Simulation summary

We ran HSE06-D3(BJ)//r²SCAN+rVV10 on the reaction MoOF5* + H2 → MoHOF4* + HF on MoF5* + F* on a-HfO2 (from MoF6, 6.7 OH/nm², one O moved from the surface to Mo on relaxation) (1.19 nm² cell) (remark: not checked against measurements; a higher saddle may lie on the way; an unconfirmed saddle; one patch of a glass that a learned potential made; the precursor's own reaction is doubtful) and found that its activation barrier relative to the adsorbed state is 1.43 eV and its transition-state level, with the zero of energy at the separated reactants is 1.36 eV.